DFT results

trigonal KSrCuF6 (space group P312) by r²SCAN → largest spin moment within a sphere 1.23 μB
tetragonal Cr3NiPt12 (space group P4/mmm) by r²SCAN → largest spin moment within a sphere 3.25 μB
hexagonal Mn4NiZnN2 (space group P-6m2) by r²SCAN → largest spin moment within a sphere 3.20 μB, best other order less best altermagnet -267 meV per magnetic atom
Li2NpTiS4 (space group P2/m) by r²SCAN → largest spin moment within a sphere 3.30 μB
NaGdS2 (space group R-3m) by r²SCAN → largest spin moment within a sphere 6.97 μB
Mg2Zr7 (space group P-31m) by r²SCAN → largest spin moment within a sphere 0.95 μB
monoclinic Ag4Cl2F3 (space group C2/c) by r²SCAN → largest spin moment within a sphere 0.22 μB
orthorhombic AgScF5 (space group Immm) by r²SCAN → largest spin moment within a sphere 0.58 μB